pyrite-type GeN2 (space group Pa-3), S_Ge, 1 in 8 by GGA-PBEsol → calculated widest gap in the density of states around E_F 1.357 eV, calculated ε(lowest unoccupied) − ε(highest occupied) 1.357 eV
orthorhombic SrCaMgP2 (space group Cmc21) by TASK → electron effective mass 0.39 mₑ
rhombohedral ordered In0.5Ga0.5O (10-10) surface (space group R-3m), 4.3 Å film by r2SCAN+D4 → surface energy per unit area 1.27 J/m2
InCrO3 (space group Pnma), (100) surface, 8.0 Å film by r2SCAN+rVV10 (remark: not the ground state) → total magnetic moment per atom 0.60 μ_B/atom